Simulation summary

At the HSE06 on r2SCAN+rVV10 geometries level, anatase TiO2 with 2 Zr for Ti in 8 formula units (one quasi-random cell, stress-free, space group P-1) (remark: not checked against measurements) shows a calculated band-gap energy of 3.73 eV.